Calculations on AuInTe2 [I-42m] with r2SCAN+rVV10 (remark: without LO-TO splitting) yield a highest optical phonon frequency at Γ of 194 cm⁻¹.